At the r2SCAN+rVV10 level, calcium stannate (space group C2/m) shows an avg. NN distance at the Ca site (3 neighbors) of 2.244 angstrom.